formula & symmetry & functional & remark & magnetization M [μ_B/atom] \\
\hline
Mo₂SiSe₄S₂ & No. 164 & HSE06+D3 & - & 0.0 \\
LiTlS & P4/nmm & DFT (PBEsol) & - & 0.0 \\
LuCu₂ScS₄ & No. 156 & r2SCAN meta-GGA & - & 0.0 \\
Sb₄As₂Te₃ & No. 164 & r²SCAN+D4 & - & 0.0 \\
Cs₂TlGaTe₄ & No. 121 & r2SCAN meta-GGA & - & 0.0 \\
MgTi₂WN₄ & No. 194 & r2SCAN meta-GGA & - & 0.0 \\
Bi2In4S9 & P21/m & r²SCAN+rVV10 & - & 0.0 \\
Ca₂Y₃Te₄Cl₂ & No. 164 & r²SCAN+rVV10 & - & 0.0 \\
NdYO2(O2) & Cm & r2SCAN meta-GGA & 4f moments left out & 0.0 \\
Co4Cr2O9 & P-3c1 & r2SCAN meta-GGA & - & 0.0 \\
SnO & No. 186 & r2SCAN meta-GGA & - & 0.0 \\
Sc₄TiTaMo₄C₁₀ & No. 10 & r2SCAN meta-GGA & - & 0.0 \\
CaMgMn₂O₄ & No. 59 & r2SCAN meta-GGA & - & 0.0 \\
TeO2 & Fdd2 & HSE06+D3 & - & 0.0 \\
Ba₂Sr₂Al₂TaNbO₁₂ & No. 47 & HSE06 hybrid DFT & - & 0.0 \\
Sr₃Ti₃O₈ & No. 51 & r2SCAN meta-GGA & the magnetic order is undecided & 0.0 \\
Cu₂BeGeSe₄ & No. 82 & r2SCAN meta-GGA & - & 0.0 \\
Na₅B₆C₆ & No. 162 & r2SCAN meta-GGA & - & 0.0 \\
NbV3O8 & Cm & r²SCAN+U & - & 0.0 \\
TiRu₂O₆ & No. 136 & r2SCAN meta-GGA & - & 0.0 \\
Sm₂Zr₃O₉ & No. 5 & r2SCAN meta-GGA & 4f moments left out & 0.0 \\
X2-Sc₂SiO₅ & - & r2SCAN meta-GGA & - & 0.0 \\
Sc₃TaN₄ & No. 221 & r2SCAN meta-GGA & - & 0.0 \\
ZnBeS2 & Cm & HSE06 hybrid DFT & - & 0.0 \\
Cu₇Be₆ & No. 83 & r2SCAN meta-GGA & - & 0.0 \\
perovskite CaNbO₃ & - & r2SCAN meta-GGA & the magnetic order is undecided & 0.0 \\
CaNi₈F₂₄ & No. 200 & r2SCAN meta-GGA & - & 0.3 \\
In3GaPa12N24 & Cm & r2SCAN meta-GGA & - & 0.0 \\
Ca₄ZnAl₂Si₃Te₂ & No. 160 & HSE06 hybrid DFT & - & 0.0 \\
FePdSb2Te2 & P21 & r2SCAN meta-GGA & the magnetic order is undecided & 0.3 \\
BaWO₃F₂ & No. 6 & r2SCAN meta-GGA & - & 0.0 \\
Mg₄HgCd₄S₉ & No. 156 & r2SCAN meta-GGA & - & 0.0 \\